DFT results

compound, space group, system, functional, result
W3Te4, P63/m, on the lattice of Nb3Te4, PBEsol, density of states within about 0.4 eV of the Fermi level 0.706 states/eV per atom
Ag2P, Fm-3m, -, HISS, density of states within about 0.4 eV of the Fermi level 0.375 states/eV per atom; highest zone-centre vibration of the computed cell 244.9 cm⁻¹
Cs2ZnF5, P4/mmm, -, r2SCAN+SOC, density of states within about 0.4 eV of the Fermi level 0.512 states/eV per atom
SrIr2Ge2, Fmmm, -, BLYP, density of states within about 0.4 eV of the Fermi level 0.314 states/eV per atom
La4Sn3Ge, Cm, -, r²SCAN, density of states within about 0.4 eV of the Fermi level 0.721 states/eV per atom; highest zone-centre vibration of the computed cell 151.6 cm⁻¹; energy of mixing from LaSn and LaGe in the Cmcm structure 19.01 meV/atom
La2YLuPSbBi2, Pm, -, HSE06, density of states within about 0.4 eV of the Fermi level 0.113 states/eV per atom; highest zone-centre vibration of the computed cell 225.6 cm⁻¹; energy of mixing from La2Y2PSbBi2 and La2Lu2PSbBi2 in the P2/m structure -0.700 meV/atom
SrMo2Ge2C, P4/mmm, -, rev-vdW-DF2, density of states within about 0.4 eV of the Fermi level 0.490 states/eV per atom
Sc2BN3, C2/m, -, r2SCAN+D3(BJ)-ATM, density of states within about 0.4 eV of the Fermi level 0.124 states/eV per atom
Sn2GeSi9, P3m1, -1.2% uniaxial strain along [0001], PBEsol, "density of states within about 0.4 eV of the Fermi level 0.126 states/eV per atom; energy relative to the unstrained cell 1.543 meV/atom; uniaxial stress, positive in tension -1.935 GPa"
SnPtMo2S8, P-6m2, -, HSE06+D3(BJ), density of states within about 0.4 eV of the Fermi level 0.180 states/eV per atom
V3In, P4/mmm, -, HISS, density of states within about 0.4 eV of the Fermi level 0.475 states/eV per atom; highest zone-centre vibration of the computed cell 316.9 cm⁻¹
TiTeSe, Cm, -, r2SCAN+rVV10, density of states within about 0.4 eV of the Fermi level 0.388 states/eV per atom; energy of mixing from TiTe2 and TiSe2 in the P-3m1 structure 10.10 meV/atom
Pb2Ge7Si3, P3m1, -, r2SCAN+rVV10, density of states within about 0.4 eV of the Fermi level 0.154 states/eV per atom
Mg2Sc2Ni, Fmmm, -, PBEsol+SOC, density of states within about 0.4 eV of the Fermi level 0.720 states/eV per atom
Rh2CdAu3Zn6, I4mm, -, vdW-DF-C09, density of states within about 0.4 eV of the Fermi level 0.271 states/eV per atom
NbAuZn2, Cmmm, -, r²SCAN, density of states within about 0.4 eV of the Fermi level 0.383 states/eV per atom; highest zone-centre vibration of the computed cell 224.1 cm⁻¹
Hf2ZrGa3Al6, Fmmm, +1.6% biaxial strain in the (001) plane, HSE06, "density of states within about 0.4 eV of the Fermi level 0.247 states/eV per atom; energy relative to the unstrained cell 7.909 meV/atom; mean in-plane stress, positive in tension 4.375 GPa"
HfTaNb4N6, P-6m2, -, HSE06, density of states within about 0.4 eV of the Fermi level 0.165 states/eV per atom
La3Y3Zn3Mg2Al, Imm2, -, HSEsol, density of states within about 0.4 eV of the Fermi level 0.743 states/eV per atom
Rh6ZnGaSn4, P6/mmm, on the lattice of Co6ZnGaSn4, rMS-RPBEl, density of states within about 0.4 eV of the Fermi level 0.561 states/eV per atom
MgZn3Zr4Rh4, I4mm, -1.6% uniaxial strain along [001], r2SCAN+rVV10, "density of states within about 0.4 eV of the Fermi level 0.575 states/eV per atom; energy relative to the unstrained cell 1.793 meV/atom; uniaxial stress, positive in tension -2.346 GPa"
TaNb2C3, P-62c, -, LDA, density of states within about 0.4 eV of the Fermi level 0.619 states/eV per atom
LuWO4, P2/c, +2.4% biaxial strain in the (010) plane, BEEF-vdW, "density of states within about 0.4 eV of the Fermi level 0.512 states/eV per atom; energy relative to the unstrained cell 10.58 meV/atom; mean in-plane stress, positive in tension 5.887 GPa"
SnGe7, I-42m, -, HISS, density of states within about 0.4 eV of the Fermi level 0.344 states/eV per atom